First-principles data

- ordered PtS0.5Te1.5 [P3m1, trigonal]: r²SCAN+rVV10 density of states N(E) averaged over approximately EF ± 0.4 eV 0.325 states/eV per atom